r2SCAN predicts that As2 Pd2 Sr1(100) (I4/mmm, No. 139) (4.4 Å slab) (remark: doubtful: it includes the strain energy of another functional's geometry) has a surface energy of 0.76 J/m2.
SevenNet-l3i5 (machine-learned potential) gives the (010) surface of ZrPtSi (Pnma) (7.8 Å film) a surface energy of 1.77 J/m2.
PET-MAD-S 1.6 (machine-learned potential) predicts that Ta1 Ti1(100) (Cmmm, No. 65) (8.1 Å slab) has a surface energy of 2.27 J/m2.
r2SCAN gives antifluorite Na2Se(110) (Fm-3m, No. 225) (4.8 Å slab) a surface energy of 0.37 J/m2.
MACE-MPA-0 (machine-learned potential) gives the (10-10) surface of LiCl (P63mc) (6.8 Å film) a surface energy of 0.19 J/m2.
r2SCAN gives Cu1 Hf2 Pt1(110) (P4/mmm, No. 123) (4.7 Å slab) a surface energy of 1.77 J/m2.
SCAN predicts that the (110) surface of Y2ScInN4 (P4mm) (4.7 Å film) (remark: doubtful: it includes the strain energy of another functional's geometry) has a surface energy of 1.02 J/m2.
LDA predicts that the (010) surface of Hf4CN (Cmmm) (11.4 Å film) (remark: doubtful: it includes the strain energy of another functional's geometry) has a surface energy of 2.61 J/m2.
PBE gives Si1 Ti1(010) (Cmmm, No. 65) (18.8 Å slab) a surface energy of 1.15 J/m2.
PBEsol gives Cu1 Ni2 Sn1(100) (Ama2, No. 40) (6.4 Å slab) a surface energy of 1.42 J/m2.
PET-OMat-S (machine-learned potential) predicts that Ni3 Pt1(001) (C2/m, No. 12) (8.5 Å slab) has a surface energy of 1.85 J/m2.
PBEsol predicts that the (110) surface of SrZn2N2 (P2/m) (7.6 Å film) has a surface energy of 0.30 J/m2.
r2SCAN gives monoclinic CuF2(001) (11.7 Å slab) (remark: doubtful: it includes the strain energy of another functional's geometry) a surface energy of 0.79 J/m2.
PBEsol gives Al5 Ni2 Pt1 Ru2(110) (P4/mmm, No. 123) (6.4 Å slab) a surface energy of 1.90 J/m2.
r²SCAN+SOC predicts that the (11-20) surface of AuInSn (R-3m) (7.0 Å film) (remark: doubtful: it includes the strain energy of another functional's geometry) has a surface energy of 0.58 J/m2.
r2SCAN predicts that Ru3 Ta1(111) (Pm-3m, No. 221) (4.5 Å slab) has a surface energy of 2.42 J/m2.
Measurements on CdO (Fm-3m) find a mean surface energy of 0.5 J/m² (rough surface enthalpy from heat of dissolution of powder, heat of solution calorimetry). r²SCAN+D4 gives zinc blende CdO(110) (14.6 Å slab) (remark: doubtful: it includes the strain energy of another functional's geometry) a surface energy of 0.99 J/m2.
MEAM (force field) gives Rh(001) (Fm-3m, No. 225) (11.5 Å slab) a surface energy of 2.91 J/m2.
PBE+D3(BJ) gives C1 Ge2 Si1(11-20) (R3m, No. 160) (7.1 Å slab) (remark: doubtful: it includes the strain energy of another functional's geometry) a surface energy of 1.11 J/m2.
PBEsol gives ordered Ge0.5Si0.5O2(100) (Pmn21, No. 31) (7.0 Å slab) a surface energy of 2.53 J/m2.
PBE gives the (100) surface of orthorhombic MgSiN2 (Pna21) (10.6 Å film) a surface energy of 1.84 J/m2.
PBE predicts that Mo6 W1(110) (C2/m, No. 12) (4.3 Å slab) has a surface energy of 2.93 J/m2.
WC predicts that Au1 Ga1 Li4 Mg2(11-20) (R3m, No. 160) (11.5 Å slab) (remark: doubtful: it includes the strain energy of another functional's geometry) has a surface energy of 0.93 J/m2.
LDA gives S1 Sn1(010) (Pnma, No. 62) (10.0 Å slab) (remark: doubtful: it includes the strain energy of another functional's geometry) a surface energy of 0.56 J/m2.
PBEsol predicts that L12 Fe3Ge(111) (4.1 Å slab) has a surface energy of 1.88 J/m2.
LDA gives ordered In0.5Al0.5P(11-20) (R3m, No. 160) (4.0 Å slab) a surface energy of 0.74 J/m2.
PBEsol predicts that Ag2 Pd1(100) (C2/m, No. 12) (4.6 Å slab) has a surface energy of 1.22 J/m2.
MACE-MPA-0 (machine-learned potential) predicts that the (010) surface of TiMoCo (Ima2) (11.7 Å film) has a surface energy of 2.56 J/m2.
As measured, Cd (phase not stated) has a mean surface energy of 0.67 J/m² (573 K). r2SCAN predicts that Cd(001) (I4/mmm, No. 139) (4.3 Å slab) has a surface energy of 0.78 J/m2.
PET-OMAD-S (machine-learned potential) predicts that the (110) surface of LiAsSe2 (C2/m) (10.8 Å film) has a surface energy of 0.15 J/m2.
CHGNet 0.3.0 (machine-learned potential) gives Bi1 Na1 S2(11-20) (R-3m, No. 166) (4.0 Å slab) a surface energy of 0.14 J/m2.
PBE predicts that delafossite LaCuO2(11-20) (3.9 Å slab) has a surface energy of 0.58 J/m2.